Simulation summary

r²SCAN run on cadmium sulfide (CdS) (#186), wurtzite structure, in tension along [0001], other stresses relaxed finished: smallest Christoffel matrix eigenvalue ρv² over all directions at 16.9% tensile strain = 7.4 GPa
ωB97M-V//ωB97X-D3(BJ) run on gas-phase ligand exchange TaH3Cp2 + SiH2Cl2 → TaH2Cp2Cl + SiH3Cl finished: Eckart tunnelling factor κ at 100 °C for the highest TS = 1, Eckart tunnelling factor κ at 200 °C for the highest TS = 1, Eckart tunnelling factor κ at 300 °C for the highest TS = 1, Eckart tunnelling factor κ at 400 °C for the highest TS = 1
r²SCAN run on non-crystalline In-Zn oxide of metal composition In:Zn = 1:1, O atom (bonded to 1 In and 3 Zn; 2.70 Å from the defect) at an O vacancy holding one H (charge +1; as H on metal; the missing O was bonded to 1 In and 3 Zn; nearest metals Zn at 2.0 Å, In at 2.2 Å, Zn at 2.3 Å, In at 3.0 Å and Zn at 3.1 Å) (remark: such values missed their lab check; a learned potential made the glass; includes a lasting rearrangement of the glass; the sign means little, as η is near 1) finished: C_Q(¹⁷O) = -2.58 MHz, quadrupolar asymmetry parameter ηQ = 0.91
ωB97X-D3(BJ) run on gaseous MgH(NiPr2), name: (diisopropylamido)hydridomagnesium finished: zero-point vibrational energy = 5.439 eV
GGA-PBEsol run on CoSi2 (Fm-3m), randomly placed Cu atoms on Co sites, 12.1 per 100 lattice sites, or 36% of the Co sites finished: crystallographic density Dx = 4.97 g cm⁻³, volume change relative to the perfect crystal with the same number of lattice sites (uncertainty at least 0.5 percentage points) = 3.9 %
HSE06 (relaxed in HSE06) run on substitutional F at the O site in amorphous InGaZnO4, at an O site originally bonded to Ga at 1.86 Å, Zn at 1.97 Å, In at 2.21 Å, Fermi level at the conduction band minimum, against ½F2 and ½O2 (remark: a learned potential made the glass; not checked against measurements; one site in one model; includes a lasting rearrangement of the glass) finished: E_f (q = +1) = -0.70 eV
HSE06 on r2SCAN geometries run on non-crystalline In-Zn oxide of metal composition In:Zn = 1:2, O atom (bonded to 1 In and 3 Zn at 1.94 to 2.22 Å), defect-free, quenched sample 7 (remark: such values missed their lab check; a learned potential made the glass) finished: C_Q(¹⁷O) = 3.97 MHz
PBEsol on HSE06 geometries run on bilayer of a-HfO2 on top of a-In2O3, O vacancy with added 2 F (charge 0; 5.5 Å into the amorphous In2O3 from the interface; nearest its centre are In at 1.3 Å, F at 1.4 Å and O at 2.1 Å) in a stack (remark: atoms' shifts narrowly missed their lab check; one small model of the interface; includes a wider rearrangement of the stack) finished: defect-induced initial-state O 1s core-level shift for one atom 3.3 Å from the defect center = -0.20 eV, defect-induced initial-state In 3d core-level shift for one atom 3.4 Å from the defect center = 0.22 eV, defect-induced initial-state O 1s core-level shift for one atom 3.5 Å from the defect center = 0.02 eV, defect-induced initial-state In 3d core-level shift for one atom 3.7 Å from the defect center = -0.06 eV, defect-induced initial-state In 3d core-level shift for one atom 3.8 Å from the defect center = -0.01 eV, defect-induced initial-state O 1s core-level shift for one atom 3.9 Å from the defect center = 0.15 eV
HSE06 on r2SCAN geometries run on amorphous Ga-Zn oxide (Ga:Zn = 2:1), O atom (bonded to 1 Ga and 3 Zn; 3.90 Å from the defect) at interstitial H (charge -1; as a hydroxyl; nearest metals Ga at 2.2 Å, Ga at 2.2 Å, Zn at 2.4 Å, Ga at 2.9 Å and Ga at 3.1 Å) (remark: such values missed their lab check; a learned potential made the glass; metals trap two of the electrons) finished: C_Q(¹⁷O) = -1.57 MHz
HSE06 on r2SCAN geometries run on non-crystalline In-Ga oxide of metal composition In:Ga = 3:1, In atom (bonded to 5 O; 2.57 Å from the defect) at an O vacancy (charge +2; the missing O was bonded to 3 In; nearest metals In at 2.5 Å, In at 2.6 Å, In at 2.9 Å, Ga at 3.1 Å and In at 3.2 Å) (remark: such values missed their lab check, which had only other elements; a learned potential made the glass; includes a lasting rearrangement of the glass) finished: ¹¹⁵In quadrupolar coupling constant C_Q = 124 MHz
optB88-vdW//rev-vdW-DF2 run on reaction CO* → C* + O* on Al-terminated RuAl(100) precovered with 11.2 CO per nm², 1.07 nm² cell (remark: the same calculation in rev-vdW-DF2 missed its lab check on clean surfaces' barriers; an adsorbed state may be short-lived; the layer rearranges into a higher form than its reference, and a lower one may exist; the surface itself rearranges) finished: Ea of the reverse step, with the products adsorbed apart as the reference = 1.56 eV
r2SCAN+rVV10 run on SnF4 surface with (001) orientation, ligand transfer F* + AlCl(CH3)2 → Cl* + AlF(CH3)2, which hands Cl to a top Sn atom (originally bonded to 6 F), 1.65 nm² cell finished: Bader charge of the reacting Sn atom at the transition state = 2.71 e, Bader charge of the reacting F atom at the transition state = -0.80 e, Bader charge of the reacting Al atom at the transition state = 2.40 e, Bader charge of the reacting Cl atom at the transition state = -0.52 e
HSE06 run on wurtzite AlN (#186), point defect Co_Al, charge -1, spin 3/2, about C3v symmetry, nucleus: N with 4 Al at 1.89 to 1.90 Å, 3.09 Å from the atom with the most spin finished: ¹⁴N HFC principal value Aii (lowest in magnitude) = 0.35 MHz, ¹⁴N HFC principal value Aii (second largest in magnitude) = 0.35 MHz, principal ¹⁴N hyperfine coupling constant of largest magnitude = 1.25 MHz, core contribution to A_iso(¹⁴N) = -0.13 MHz
LAK on r2SCAN geometries run on non-crystalline In-Ga oxide of metal composition In:Ga = 1:2, O atom (bonded to 2 In and 1 Ga; 2.55 Å from the defect) at an O vacancy holding two H (charge 0; as two H on metals; the missing O was bonded to 1 In and 2 Ga; nearest metals Ga at 2.0 Å, Ga at 2.2 Å, In at 2.3 Å, Ga at 2.8 Å and Ga at 3.5 Å) (remark: such values missed their lab check; a learned potential made the glass) finished: C_Q(¹⁷O) = 4.43 MHz
r2SCAN+rVV10 run on OH-terminated α-cristobalite SiO2(101) with 4.9 single Si-OH groups per nm², band of the Si-O stretch of OH bonded to Si (mixed with the motion of the slab's own bonds; the lower in wavenumber of 2 such; one mode per cell) at the reacting site after the step O-SiMe3* + ZrCl4 → O-ZrCl3* + SiMe3Cl (earlier: SiMe3(NMe2) binds at O-H and loses NMe2 as HNMe2), 1.6 nm² cell (remark: the product may have lower forms) finished: average length of the stretching bonds = 1.633 Å, interatomic force constant along the bond axis, from the Cartesian Hessian = 25.5 eV/Å², participation of the named motion in the band = 73 %
rev-vdW-DF2 run on AbC AcB-stacked ZrSSe on SnS2, with ZrSSe ordered Se-Zr-S from the bottom, sites lettered from the bottom, anions in capitals, strained to a common lattice (remark: not checked against measurements; sensitive to the choice of valence shells) finished: vdW gap d_vdW (atomic plane to atomic plane) = 3.037 Å
PBE0-D3(BJ)//ωB97X-D3(BJ) run on gas-phase dissociation Mg(NH2)(NHtBu) → Mg(NH2) + NHtBu (remark: not checked against measurements) finished: bond strength (BDE, 0 K) = 3.12 eV
r²SCAN run on corundum (Al2O3), Si_Al–Zn_Al, in its lowest form at each charge (remark: the supercell may bias an open shell's anisotropy; not checked against measurements) finished: gradient of formation energy against tensile biaxial strain, (001) plane, charge +1, p-type limit (EF at VBM) = 42 meV/%, lowest slope of formation energy vs. tensile strain among defect orientations, uniaxial stress along [100], charge +1, Fermi level at the valence band maximum = -10 meV/%, formation energy change per unit tensile strain under [100] uniaxial stress, highest value over orientations, q = +1, EF at the valence band maximum = 37 meV/%
r2SCAN ΔSCF on r2SCAN+rVV10 geometries run on 4H-SiC(0001) surface functionalized with one OH at each top-layer Si site, C atom (bonded to H, O and 2 C) of intact adsorbed AlMe2(OiPr), coverage 1.02 per nm² (remark: its lab check passed, but had no case like this; an idealized termination) finished: C 1s binding energy (referenced to the vacuum level of the adsorbate-free surface, calibrated to one measured line) = 291.20 eV, C 1s CLS relative to the substrate component = 3.55 eV, C 1s CLS in the initial-state approximation, relative to the substrate peak = 1.72 eV, relaxation contribution to the C 1s chemical shift with respect to the substrate peak = 1.83 eV
RPBE on rescaled rev-vdW-DF2 geometries run on Ti in place of one Al atom 5.7 Å below the Al-terminated NiAl(100) surface (remark: the same calculation in rev-vdW-DF2 missed its lab check on pure metals; the clean slab may be magnetic) finished: substitution energy of Ti for Al relative to bulk Ti and bulk Al = 0.50 eV
HSE06 ΔSCF on r2SCAN+rVV10 geometries run on amorphous HfO2 with a surface OH density of 6.7 nm⁻², surface O atom (bonded to Hf, and to Zr of the adsorbate; level with the adsorbate-free surface's top heavy atom) beside the adsorbed product of the step O-H* + ZrCp(NMe2)3 → O-Zr(C5H5)(NMe2)2* + HNMe2, coverage 0.84 per nm² (remark: its lab check passed, but had no case like this; one small patch, and a learned potential made the glass; the product may have lower forms) finished: O 1s binding energy (referenced to the vacuum level of the adsorbate-free surface, calibrated to one measured line) = 534.28 eV, O 1s CLS relative to the substrate component = -0.07 eV
r2SCAN molecular dynamics run on rearranged form of bare monoclinic ZrO2(001), recoil ejection of O from the surface, kick along the outward normal to the O atom, which has 3 O-Zr bonds to the surface and lies 1.62 Å below the highest atom, 1.07 nm² cell at 0 K, one trajectory after a recoil of 12.44 eV finished: ΔPE at 40.57 fs = 8.82 eV, ΔPE at 50.78 fs = 9.70 eV, ΔPE at 62.64 fs = 10.18 eV, ΔPE at 78.47 fs = 10.57 eV, ΔPE at 96.2 fs = 10.62 eV
LAK on r2SCAN geometries run on InGaZnO4 (R3m) with I on 2.78% of the O sites (1.4×10²¹ cm⁻³), crystal with Ga and Zn in separate layers, periodic array of neutral dopants, site beside 1 Ga and 3 Zn, at the undoped r2SCAN lattice, no spin-orbit coupling (remark: not checked against measurements) finished: energy shift of the bottom of the conduction band on doping, with the cores of the host atoms lined up = 0.018 eV, unfolded weight at the conduction band edge Ec = 94 %, I character at the bottom of the conduction band = 1.2 %
r2SCAN+rVV10 run on Mg-Ti co-doped wurtzite AlN with 8.33% Mg and 8.33% Ti on the cation sites, (0001) film at +2% biaxial strain, one quasi-random Al40Mg4Ti4N48 cell, lowest unconstrained path found for polarization reversal in 48 formula units (remark: not checked against measurements) finished: ΔEsw (switching barrier) = 71.9 meV per formula unit
r2SCAN+rVV10 run on 1T-HfS2-monolayer-supported Re3 cluster, lowest flat-lying form finished: shortest Re-Re bond length in the cluster = 2.34 Å, shortest distance to a surface S atom = 2.19 Å, net atomic charge summed over the cluster, Bader method = 0.77 e, cluster-projected net spin moment, Hirshfeld scheme = 0.7 Bohr magnetons, binding energy of the cluster to the surface, relative to the free cluster in the same frozen geometry (positive if bound) = 6.34 eV
HSE06 run on amorphous HfO2 on amorphous InGaZnO4, O atom (bonded to 1 H at 0.96 Å, 1 Zn at 2.15 Å and 2 In at 2.24 to 2.35 Å; bonded to the added H; 4.9 Å into the amorphous InGaZnO4 from the interface) at a Ga vacancy with added 2 H (charge -1; 4.0 Å into the amorphous InGaZnO4 from the interface) in a stack (remark: one small model of the interface; includes a wider rearrangement of the stack; the passivant doesn't stay bonded at the defect) finished: IAO partial charge on O in the ground state = -0.84 e
RPBE ΔSCF on r2SCAN+rVV10 geometries run on W(110), with half a layer of O in threefold hollows (2×1), surface W atom (bonded to 2 O and 10 W, and to C of the adsorbate; 1.1 Å below the adsorbate-free surface's top heavy atom) beside the adsorbed product of the step InMe3 → InMe2* + Me*, coverage 0.88 per nm² (remark: its lab check passed, but had no case like this; the product may have lower forms) finished: W 4f7/2 core-level binding energy relative to EF (calibrated against one experimental peak) = 31.84 eV, W 4f7/2 CLS relative to the substrate component = 0.45 eV
r²SCAN run on interstitial W in a-SiN:H with 20 at.% H, mean over cells' lowest sites (remark: not checked against measurements; the glass is a bond-switching model; the guest binds to a flaw of the glass in some cells; inside a band) finished: ε(4+/2+) − Ev = -0.06 eV
r²SCAN run on P_Si at the coincidence interface of tetragonal WSi2(110) with 3C-SiC(111) terminated by Si, most stable site, one solute atom per 0.71 nm², matched at 4:9 surface cells, rotated by 0.2°, SiC strained by -1.7% and -2.5% (remark: an idealized interface, with no sites tried inside the SiC) finished: smallest P-Si spacing around the P solute = 2.25 Å, smallest P-W spacing around the P solute = 2.59 Å, net atomic charge of the P solute (Bader) = -1.06 e, μ_Hirshfeld(P solute) = 0.00 Bohr magnetons, V_Vor(P solute) = 15.1 Å³
HSE06 run on ferroelectric LiTaO3 (R3c), Gd on Ta's site finished: nearest-neighbour Gd–O distance, charge state +4 = 2.09 Å, distance of the Gd atom from the lattice site, charge +4 = 0.20 Å, nearest-neighbour Gd–O distance, charge state +3 = 2.10 Å, distance of the Gd atom from the lattice site, charge +3 = 0.14 Å, nearest-neighbour Gd–O distance, charge state +2 = 2.11 Å, distance of the Gd atom from the lattice site, charge +2 = 0.11 Å
r2SCAN+rVV10 run on slab of Si(110) whose top-layer atoms are each capped with one H, etch step F2(g) → F (on a further H) + F (on the site's own Si), with the surface's Si-Si (the named bond) and Si-H parted, which frees HF, with the surface's Si-Si formed (the first reaction of F2 near the Si-Si back bond of (*Si)(*SiH)2SiF), 1.25 nm² cell finished: zero-point energy correction to the reaction energy relative to the separated reactants = 0.08 eV
ωB97M-V/SMD//B3LYP-D4 run on transition state in the aqueous oxidation of the Si-Ge bond of Si(GeH3)3-GeH3 (a cluster model of SiGe) by H2O2 with HF, 3 further explicit waters, etchant at 1 mol/L, its parts already together, one-step oxidation; at this point: Si-O forms, Ge-O forms, Si-Ge breaks, O-O breaks and 4 H transfers finished: WBI(Si–Ge_leaving) = 0.74, intrinsic atomic orbital (IAO) charge on the Si center = 0.37 e, q_IAO(leaving Ge) = 0.22 e, Wiberg bond order of the Si–O bond being formed = 0.43